ordered Ta0.5Nb0.5C [R-3m], (11-20) surface, t_film = 4.7 Å by PET-OMAD-S (machine-learned potential) -> E_surf 3.5 J m⁻²
BN [P-6m2], carbon replacing nitrogen (C_N) (site 2 of 2), 12.5% C substitution by LDA (remark: doubtful: the moment doesn't fit the electron count, so bands are partly filled on this k-mesh) -> net spin magnetic moment per cell 0.876 Bohr magnetons, largest local spin magnetic moment μ_spin 0.150 Bohr magnetons
C2HfSi2Zr3 [Pm] by r²SCAN -> average distance between Zr and its 7 nearest neighbours 2.635 Å, average distance between Hf and its 7 nearest neighbours 2.646 Å
SSeZr [P3m1], two-dimensional structure, 5 layers thick by PBE+D3(BJ) -> cleavage energy E_cl 0.5 J m⁻²
ordered Ge0.5Si0.5O2 [Pmn21], (100) surface, t_film = 8.4 Å by GGA-PBEsol -> ionization energy 6.9 eV
FeNiB2 [Amm2] by CHGNet 0.3.0 (machine-learned potential) -> V/N 8 A^3/atom
InKSe2 [I-42d] by GGA-PBE -> mean electronic dielectric constant ε_∞ 5.179, isotropically averaged refractive index n(λ → ∞) 2.276
LiSbTe2 [P-3m1] by GGA-PBEsol -> lattice parameter a 4.265 Å, lattice parameter c 6.970 Å, volumetric mass density 5.806 g/cm³, mean nearest-neighbour (NN) spacing 2.992 Å, shortest interatomic distance 2.967 Å